(0001) Co3MnNbSi surface (space group R3m)
functional: r2SCAN meta-GGA
γ_surf: 2.47 J/m²

(114) CrMoB2 surface (space group I41md), non-spin-polarized
functional: DFT-LDA
γ_surf: 3.58 J/m²

(010) Au3CuTa8 surface (space group Pmmm)
functional: r2SCAN meta-GGA
γ_surf: 2.27 J/m²

(101) MgLi2O2 surface (space group P42/nmc)
functional: r2SCAN meta-GGA
γ_surf: 1.02 J/m²

(21-31) Ag3Ba4Si20 surface (space group R3c)
functional: r2SCAN meta-GGA
γ_surf: 0.87 J/m²

(221) TaRaO3 surface (space group Pm-3m)
functional: r2SCAN meta-GGA
γ_surf: 1.18 J/m²

Ta3Fe4AlSb2 (space group P3m1), (11-20) surface, no spin
functional: r2SCAN meta-GGA
γ_surf: 2.40 J/m²

(111) Cu3Mn surface (space group Pm-3m)
functional: r2SCAN meta-GGA
γ_surf: 1.45 J/m²